Relaxed structures from a DFT study of interstitial Si near the interface of SiO2 on Si3N4

They can include metastable forms and reference structures, such as a clean host or a free molecule. Learned potentials proposed many of the starting structures, and made any amorphous part.

A periodic cell (H11N81O75Si98), relaxed in r2SCAN:
265
Lattice="11.3 0 0 0 11.3 0 0.0291 0.0511 25.4063" pbc="T T T"
Si 6.885 8.627 0.227
O 6.342 10.159 0.167
O 9.119 5.76 0.296
N 1.895 6.505 0.326
N 10.746 7.836 0.346
Si 3.232 9.728 0.315
O 10.498 10.539 0.263
Si 9.551 2.146 0.634
O 4.974 5.926 0.754
N 4.215 8.366 0.803
N 1.684 9.273 0.872
Si 1.241 1.874 1.029
Si 6.107 4.811 1.045
O 11.021 2.966 1.087
N 3.785 11.131 1.119
N 8.255 3.016 1.226
Si 3.52 3.783 1.255
Si 10.051 6.599 1.312
Si 5.515 10.889 1.32
O 2.646 2.432 1.517
N 6.268 1.006 1.697
N 5.119 3.485 1.69
N 9.239 0.8 1.756
N 6.677 7.973 1.817
Si 10.59 11.032 1.831
N 0.039 5.58 1.961
Si 1.661 6.171 1.955
N 0.659 0.778 2.141
Si 7.773 1.562 2.117
N 2.714 4.872 2.272
Si 11.022 4.004 2.44
N 7.071 5.292 2.383
Si 5.064 8.383 2.366
Si 1.314 9.191 2.571
Si 8.013 3.921 2.714
Si 5.53 2.16 2.767
N 9.21 6.969 2.809
N 10.969 9.716 2.83
N 5.21 10.017 2.824
Si 7.453 6.919 2.926
Si 3.767 10.987 2.933
N 1.497 7.538 3.042
H 10.293 9.001 3.079
N 9.594 4.228 3.244
N 7.128 2.577 3.427
N 0.866 3.246 3.443
H 3.753 6.775 3.496
N 2.372 10.164 3.541
N 4.307 1.252 3.654
N 4.508 7.423 3.672
Si 0.676 1.563 3.794
Si 2.275 4.173 3.777
Si 9.811 5.857 4.039
H 9.732 1.974 4.247
N 10.389 1.213 4.367
N 2.249 5.585 4.643
N 6.973 7.305 4.589
Si 1.355 6.979 4.699
N 1.919 1.107 4.877
N 3.349 3.5 4.911
Si 3.477 1.853 5.108
N 8.575 5.387 5.135
N 11.073 6.419 5.106
Si 5.338 7.183 5.168
Si 1.854 10.686 5.154
H 7.534 2.768 5.323
H 10.534 3.567 5.466
N 0.278 10.419 5.729
Si 10.206 0.313 5.788
Si 3.248 4.975 5.864
N 4.814 5.661 5.944
Si 7.92 6.747 5.934
Si 9.286 4.079 6.03
N 2.132 7.709 6.029
N 8.138 2.806 6.147
N 3.065 10.191 6.266
N 8.84 10.7 6.316
H 5.508 10.736 6.444
N 9.267 7.657 6.499
N 5.122 8.304 6.509
N 4.09 1.584 6.69
Si 10.52 6.539 6.849
Si 3.439 8.571 6.766
Si 4.241 11.197 7.005
Si 9.182 9.182 7.153
N 10.681 0.988 7.256
N 2.288 5.156 7.299
N 6.935 6.534 7.325
N 9.803 5.057 7.362
Si 5.706 5.291 7.404
Si 0.271 10.764 7.446
Si 1.927 6.809 7.543
N 5.951 3.575 7.639
Si 7.386 2.571 7.664
Si 7.858 11.009 7.779
N 6.683 0.959 7.947
Si 6.317 8.144 7.852
N 7.573 9.288 7.862
Si 4.543 2.611 8.116
N 0.338 7.078 8.087
N 10.628 9.508 8.117
N 1.544 0.333 8.184
N 3.15 7.712 8.294
Si 0.418 1.647 8.426
N 0.41 3.344 8.351
N 8.839 2.84 8.631
Si 10.119 4.037 8.682
Si 1.849 4.216 8.7
N 4.141 10.877 8.711
N 4.828 5.57 8.825
N 3.102 3.113 8.891
Si 0.218 8.519 9.179
N 8.767 11.3 9.198
Si 5.565 0.424 9.279
N 5.579 8.164 9.444
Si 2.505 10.99 9.441
Si 4.263 7.041 9.453
H 5.217 5.003 9.572
Si 9.317 1.563 9.683
N 4.98 1.915 9.711
N 1.646 9.494 9.802
N 11.004 1.318 9.981
N 10.162 4.694 10.21
N 1.676 5.033 10.196
N 6.38 10.697 10.324
Si 3.45 2.337 10.439
N 2.351 0.982 10.703
H 9.259 4.795 10.654
Si 7.966 11.234 10.699
N 11.022 8.284 10.797
Si 5.82 9.152 10.838
N 8.354 1.62 11.078
N 3.908 6.532 11.053
H 8.851 6.778 11.17
Si 0.206 4.483 11.347
Si 0.594 0.898 11.388
Si 2.934 5.087 11.35
Si 1.151 9.096 11.418
N 3.663 3.516 11.704
Si 10.075 7.248 11.831
O 7.003 8.734 11.9
N 4.436 9.181 11.921
N 0.877 10.589 12.218
N 8.664 10.735 12.205
N 11.147 6 12.329
Si 3.755 7.641 12.356
N 2.022 7.981 12.451
Si 9.041 1.129 12.552
N 10.719 1.499 12.653
O 5.617 4.765 12.934
O 2.38 5.453 12.859
Si 7.408 9.918 12.985
N 6.07 11.065 13.047
Si 1.213 6.569 13.122
Si 4.534 3.559 13.235
N 9.629 8.177 13.242
H 10.096 9.077 13.284
Si 4.583 10.258 13.316
O 3.217 11.115 13.488
O 5.422 2.258 13.562
O 8.041 1.587 13.765
N 4.668 7.073 13.8
Si 1.655 10.696 13.751
Si 6.029 5.979 13.923
O 7.485 6.759 13.902
Si 6.486 1.145 13.976
Si 0.126 1.872 14.129
O 1.251 3.023 14.176
Si 8.47 7.961 14.476
O 0.899 0.524 14.605
O 3.647 3.735 14.631
N 7.586 9.446 14.636
O 1.023 6.84 14.713
O 1.564 9.419 14.72
N 4.854 9.574 14.905
O 10.312 2.254 15.219
O 6.218 5.165 15.332
Si 4.569 7.948 15.285
Si 2.292 3.254 15.398
O 6.36 0.545 15.497
Si 1.63 8.06 15.568
Si 6.3 10.2 15.619
O 9.176 7.774 15.925
O 3.148 7.718 16.003
O 2.488 1.836 16.227
O 5.726 7.431 16.336
O 1.561 4.306 16.454
Si 6.395 5.987 16.707
Si 10.278 2.023 16.803
O 10.56 5.786 16.806
O 0.852 8.27 16.959
O 8.776 1.567 17.123
Si 9.364 6.796 17.188
O 6.179 9.962 17.239
O 0.119 0.982 17.261
O 7.896 6.094 17.317
Si 1.727 0.913 17.362
Si 0.258 4.657 17.384
O 2.016 10.6 17.523
O 10.607 3.374 17.605
O 5.543 5.17 17.78
Si 1.25 9.3 18.143
O 4.717 2.818 18.39
Si 8.003 1.785 18.509
O 7.32 3.253 18.605
O 9.729 7.521 18.616
Si 5.849 10.78 18.597
O 6.859 0.707 18.7
O 2.283 1.617 18.726
Si 5.849 3.925 18.74
O 4.4 0.184 18.764
O 11.119 9.764 18.762
O 0.683 5.133 18.867
Si 3.847 1.666 19.125
O 2.119 8.45 19.251
Si 10.009 8.849 19.508
O 9.103 1.453 19.646
O 8.581 9.56 19.755
O 6.043 9.842 19.919
O 5.763 4.599 20.206
O 3.859 6.558 20.211
Si 0.759 4.999 20.464
Si 2.539 7.48 20.489
O 3.921 2.112 20.685
O 1.822 3.813 20.767
Si 7.385 9.835 20.823
O 1.344 6.45 20.946
O 10.637 8.723 21.02
Si 4.854 5.601 21.083
Si 8.994 0.966 21.177
O 10.632 4.588 21.204
Si 3.137 3.244 21.518
O 7.694 11.313 21.469
O 10.273 0.062 21.581
O 2.945 8.451 21.74
O 8.949 2.398 21.947
O 3.99 4.547 21.98
O 5.813 6.519 21.987
O 7.283 8.713 21.995
Si 10.869 9.947 22.079
Si 10.012 3.564 22.333
O 1.145 10.262 22.344
O 2.659 2.479 22.852
O 11.271 2.713 22.869
Si 6.825 7.412 22.857
Si 2.222 9.217 22.948
O 8.117 6.511 23.278
O 10.134 9.441 23.429
Si 1.35 2.972 23.616
O 9.289 4.287 23.598
O 1.408 4.637 23.78
O 1.303 8.155 23.77
O 3.701 6.546 23.948
O 3.234 9.846 24.07
Si 8.339 5.337 24.377
N 6.117 7.803 24.374
Si 2.573 5.507 24.542
H 9.758 1.812 24.652
O 1.263 1.902 24.855
O 6.924 4.78 24.991
Si 9.968 9.222 25.005
O 3.39 4.223 25.119
Si 4.706 7.178 25.094
O 8.459 8.832 25.305
Si 1.115 7.993 25.357

A periodic cell (H11N81O75Si98, charge +1, net moment 1 μB), relaxed in HSE06:
265
Lattice="11.3 0 0 0 11.3 0 0.0291 0.0511 25.4063" pbc="T T T"
Si 6.88 8.63 0.233
O 6.342 10.162 0.176
O 9.141 5.751 0.293
N 1.882 6.504 0.347
Si 3.234 9.729 0.321
O 10.489 10.541 0.277
N 10.746 7.846 0.369
Si 9.558 2.153 0.65
O 4.977 5.924 0.764
N 4.22 8.37 0.812
N 1.689 9.276 0.885
Si 1.242 1.897 1.044
Si 6.113 4.811 1.049
O 11.025 2.977 1.108
N 3.787 11.132 1.129
N 8.256 3.017 1.238
Si 3.523 3.795 1.275
Si 10.047 6.603 1.317
Si 5.517 10.888 1.327
O 2.644 2.448 1.544
N 6.272 1.004 1.711
N 5.122 3.49 1.703
N 9.249 0.814 1.773
N 6.672 7.975 1.825
Si 10.594 11.039 1.836
N 0.03 5.594 2.01
Si 1.657 6.178 1.976
N 0.663 0.787 2.148
Si 7.776 1.565 2.124
N 2.714 4.882 2.295
N 7.074 5.294 2.389
Si 5.066 8.391 2.371
Si 11.019 4.007 2.458
Si 1.317 9.201 2.578
Si 8.012 3.922 2.718
Si 5.535 2.162 2.769
N 9.202 6.975 2.811
N 10.975 9.728 2.842
N 5.208 10.022 2.833
Si 7.448 6.919 2.927
Si 3.769 10.994 2.934
N 1.501 7.549 3.058
H 10.297 9.007 3.064
N 9.59 4.228 3.261
N 7.131 2.577 3.435
N 0.862 3.246 3.459
H 3.759 6.777 3.492
N 2.375 10.172 3.55
N 4.309 1.259 3.663
N 4.506 7.43 3.679
Si 0.68 1.561 3.793
Si 2.268 4.173 3.788
Si 9.816 5.865 4.026
H 9.739 1.974 4.245
N 10.396 1.219 4.378
N 6.967 7.306 4.593
N 2.231 5.58 4.665
Si 1.352 6.982 4.701
N 1.921 1.11 4.885
N 3.337 3.503 4.931
Si 3.477 1.855 5.108
N 8.58 5.402 5.133
N 11.069 6.43 5.111
Si 5.336 7.184 5.167
Si 1.857 10.692 5.153
H 7.539 2.759 5.31
H 10.534 3.57 5.465
N 0.279 10.426 5.734
Si 10.209 0.312 5.785
Si 3.243 4.979 5.87
Si 7.917 6.753 5.929
Si 9.28 4.088 6.009
N 4.805 5.666 5.953
N 2.133 7.709 6.035
N 8.129 2.82 6.144
N 3.056 10.192 6.281
N 8.841 10.704 6.32
N 9.26 7.661 6.506
N 5.119 8.303 6.514
H 5.504 10.731 6.47
N 4.083 1.586 6.702
Si 10.514 6.544 6.834
Si 3.44 8.574 6.767
Si 4.231 11.2 7.014
Si 9.177 9.187 7.149
N 10.674 0.98 7.266
N 2.29 5.163 7.324
N 6.931 6.534 7.322
N 9.799 5.06 7.354
Si 5.703 5.296 7.4
Si 0.268 10.761 7.441
Si 1.925 6.819 7.535
N 5.947 3.579 7.65
Si 7.378 2.576 7.654
Si 6.316 8.143 7.842
Si 7.854 11.009 7.774
N 7.568 9.292 7.856
N 6.682 0.965 7.951
Si 4.544 2.608 8.116
N 0.336 7.07 8.094
N 10.625 9.507 8.112
N 1.541 0.329 8.183
N 0.401 3.336 8.346
N 3.146 7.714 8.299
Si 0.418 1.636 8.419
N 8.84 2.839 8.623
Si 10.111 4.021 8.641
Si 1.84 4.193 8.679
N 4.135 10.881 8.723
N 4.828 5.568 8.825
N 3.101 3.118 8.906
Si 0.217 8.522 9.16
N 8.77 11.294 9.193
Si 5.565 0.425 9.275
Si 4.269 7.042 9.441
N 5.587 8.158 9.443
Si 2.503 10.989 9.434
H 5.237 5.015 9.57
Si 9.324 1.552 9.657
N 4.97 1.911 9.712
N 1.643 9.493 9.792
N 11.014 1.33 9.982
N 10.132 4.691 10.188
N 1.642 4.955 10.24
N 6.386 10.702 10.317
Si 3.446 2.321 10.439
H 9.228 4.788 10.629
N 2.329 0.977 10.708
Si 7.969 11.243 10.694
N 11.025 8.288 10.784
Si 5.843 9.153 10.827
N 3.884 6.515 11.037
N 8.369 1.629 11.057
Si 0.176 4.743 11.232
H 8.844 6.795 11.161
Si 0.586 0.812 11.366
Si 2.953 5.067 11.369
Si 1.162 9.079 11.401
N 3.645 3.495 11.716
Si 10.041 7.317 11.826
O 7.041 8.752 11.876
N 4.464 9.162 11.909
N 0.871 10.556 12.212
N 8.687 10.757 12.198
N 11.139 6.06 12.314
Si 3.776 7.634 12.343
N 2.039 7.976 12.434
Si 9.063 1.152 12.526
N 10.767 1.536 12.604
O 2.327 5.425 12.843
O 5.6 4.758 12.926
Si 7.434 9.925 12.977
N 6.09 11.061 13.03
Si 1.228 6.596 13.127
Si 4.538 3.54 13.245
N 9.613 8.202 13.244
H 10.106 9.083 13.332
Si 4.609 10.242 13.301
O 3.232 11.084 13.445
O 5.434 2.248 13.552
O 8.057 1.603 13.732
Si 1.679 10.675 13.734
N 4.664 7.059 13.782
Si 6.03 5.97 13.914
O 7.476 6.762 13.871
Si 6.508 1.141 13.959
Si 0.143 1.852 14.118
O 1.24 3.027 14.156
Si 8.45 7.956 14.48
O 0.924 0.511 14.566
O 3.635 3.715 14.62
N 7.589 9.447 14.627
O 1.014 6.858 14.702
O 1.579 9.408 14.702
N 4.868 9.561 14.883
O 10.308 2.189 15.191
O 6.236 5.157 15.312
Si 4.577 7.938 15.27
Si 2.276 3.253 15.395
O 6.38 0.54 15.472
Si 1.64 8.065 15.574
Si 6.303 10.2 15.612
O 9.165 7.753 15.912
O 3.156 7.705 15.977
O 2.454 1.839 16.218
O 5.734 7.412 16.307
O 1.552 4.319 16.426
Si 6.399 5.97 16.696
Si 10.273 2.004 16.786
O 10.565 5.8 16.814
O 0.871 8.281 16.958
O 8.774 1.563 17.121
Si 9.357 6.795 17.193
O 6.161 9.966 17.224
O 0.117 0.978 17.259
O 7.894 6.087 17.308
Si 1.722 0.914 17.375
Si 0.254 4.655 17.374
O 10.599 3.375 17.541
O 2.01 10.605 17.533
O 5.542 5.144 17.749
Si 1.255 9.302 18.159
O 4.717 2.817 18.412
Si 8.002 1.779 18.51
O 7.318 3.244 18.603
O 9.712 7.53 18.611
Si 5.847 10.778 18.594
O 6.863 0.696 18.678
O 2.291 1.621 18.722
Si 5.852 3.922 18.741
O 4.403 0.185 18.766
O 11.119 9.747 18.767
O 0.682 5.087 18.861
Si 3.85 1.662 19.14
O 2.131 8.452 19.251
Si 10.001 8.846 19.518
O 9.095 1.448 19.649
O 8.575 9.553 19.763
O 6.046 9.838 19.908
O 5.779 4.629 20.187
O 3.865 6.568 20.224
Si 0.762 4.985 20.461
Si 2.539 7.48 20.492
O 3.912 2.097 20.699
O 1.83 3.812 20.777
Si 7.378 9.834 20.826
O 1.341 6.445 20.914
O 10.626 8.723 21.028
Si 4.864 5.607 21.082
Si 8.99 0.961 21.18
O 10.637 4.579 21.2
Si 3.142 3.241 21.527
O 7.686 11.313 21.464
O 10.261 0.052 21.587
O 2.923 8.448 21.749
O 8.962 2.392 21.946
O 4.011 4.537 21.964
O 5.816 6.515 21.997
O 7.267 8.716 21.997
Si 10.859 9.942 22.092
Si 10.014 3.564 22.333
O 1.132 10.255 22.357
O 2.663 2.492 22.866
O 11.273 2.729 22.889
Si 6.822 7.415 22.863
Si 2.212 9.217 22.961
O 8.113 6.521 23.291
O 10.13 9.439 23.444
Si 1.355 2.989 23.627
O 9.277 4.293 23.584
O 1.416 4.65 23.791
O 1.301 8.157 23.791
O 3.696 6.549 23.973
O 3.224 9.847 24.08
Si 8.344 5.34 24.377
N 6.115 7.805 24.383
Si 2.57 5.513 24.564
H 9.774 1.824 24.668
O 1.27 1.931 24.874
O 6.935 4.784 25.005
Si 9.962 9.224 25.018
O 3.381 4.23 25.143
Si 4.71 7.178 25.107
O 8.456 8.831 25.326
Si 1.113 7.997 25.374
